Q: What does DFT-PBE give for Be₃CdO₄ in I4̄2m, tetragonal?
A: The theoretical Eg is 3.0 eV.

Task: estimate the DFT (LDA) result for Bi₂CoAlO₆ in Pmm2, orthorhombic (remark: not the ground state).
Answer: largest local spin magnetic moment μ_spin 2.859 μB

Q: What does DFT-PBE give for Zn₂GaAl₃O₈ in Cm, monoclinic (uniaxially strained by -1% along [001]) (remark: doubtful)?
A: The hole effective mass (harmonic mean over directions) is 1.501 m₀.

Q: What does PBE+D3(BJ) give for InGa₅Al₂Se₈ in P3m1, trigonal (+1.5% (0001) biaxial strain)?
A: The out-of-plane strain ε⊥ for the (0001) orientation is -0.930 %.

Q: What does DFT-PBE give for HfGe₂SiO₈ in Pmm2, orthorhombic (remark: doubtful: it includes the strain energy of another functional's geometry)?
A: The formation energy from the elements is -2.0 eV atom⁻¹.

Task: estimate the GW (G₀W₀@PBE) result for GeC in P63mc (on the lattice of SiC).
Answer: theoretical Eg 3.1 eV

Q: What does DFT-PBEsol give for PdPtAsI in P3m1, trigonal?
A: The formation energy from the elements is -0.1 eV atom⁻¹.

Task: estimate the SevenNet-0 (machine-learned potential) result for tetragonal rutile VO₂.
Answer: lowest zone-center optical phonon frequency (negative if imaginary) 15.37 cm-1

Task: estimate the DFT-PBE result for CsCl-type AlCo.
Answer: volume per atom 12 Å³/atom

Task: estimate the DFT-PBEsol result for VNiSi in F4̄3m, cubic (+4.5% (111) biaxial strain) (remark: doubtful).
Answer: strain energy 50.94 meV per atom

Q: What does DFT-PBE give for RuRhCo₈ in P3m1, trigonal (uniaxially strained by +1% along [112̄0])?
A: The unit cell dimension a is 2.570 Å, the unit-cell edge length c is 20.23 Å, the D_calc is 9.626 g/cm3, the avg. NN distance rNN is 2.489 Å, the minimum distance from Rh to its nearest neighbors is 2.570 Å and the longest Rh bond length in the first coordination shell is 2.609 Å.

Q: What does DFT (LDA) give for OsNBr in P6̄m2, hexagonal?
A: The volume per atom is 14 Å³/atom.

Task: estimate the HSE06@PBE result for Mg₂SnO₄ in Fd3̄m, cubic (keeping the Mg₂GeO₄ lattice).
Answer: theoretical direct gap Eg,dir 4.317 eV

Task: estimate the PBE0@PBE result for Li2O in Fm-3m (+3.6% biaxial strain in the (001) plane).
Answer: theoretical direct gap Eg,dir 7.018 eV

Task: estimate the HSE06@PBE result for Hf₃GeO₈ in P4̄3m, cubic (+2% (111) biaxial strain).
Answer: theoretical direct gap Eg,dir 6.136 eV

Q: What does DFT-PBE give for CoZn2Te3 in Imm2 (on the lattice of MnZn2Te3)?
A: The electronic DOS in a window of about ±0.2 eV centered on the Fermi energy is 0.273 states/eV per atom, the electron spin polarization in an energy window around EF is -18.99 % and the largest local spin magnetic moment μ_spin is 2.148 μB.

Q: What does PBE+U give for skutterudite EuFe₄Sb₁₂?
A: The total magnetic moment per atom is 0.3 Bohr magnetons per atom.
In experiments on it, the saturation moment per atom is 0.251 μB (filled skutterudite, 2 K, at 6 T, Eu filling possibly incomplete).

Task: estimate the BLYP result for VNbCB in R3m.
Answer: theoretical Eg 0.0 eV

Q: What does rigid-ion Morse (force field) give for Ge3SiO8 in P2 (+4.5% uniaxial strain along [100])?
A: The strain energy is 21.02 meV per atom and the tension-positive uniaxial stress is 16.30 GPa.

Task: estimate the rev-vdW-DF2 result for HfTe₂ in P3̄m1, trigonal (remark: doubtful).
Answer: average electron speed at the Fermi level 4.570 10⁵ m/s

Task: estimate the PW91 result for CsI in Fm3̄m, cubic.
Answer: electron effective mass 0.34 m₀
In experiments on CsI (CsCl type, Pm-3m), the electron mass is 0.96 m_e (polaron mass).

Task: estimate the PET-OMat-S (machine-learned potential) result for WMo3S8 in Pmm2 (remark: doubtful: it includes the strain energy of another functional's geometry).
Answer: formation energy from the elements -0.9 eV atom⁻¹

Q: What does DFT-PBEsol give for Si2CO6 in C2?
A: The volume per atom is 10 Å³/atom.

Q: What does PET-OMAD-S (machine-learned potential) give for Na₂Cu₂SeTe in P4mm, tetragonal?
A: The formation energy from the elements is -0.5 eV atom⁻¹.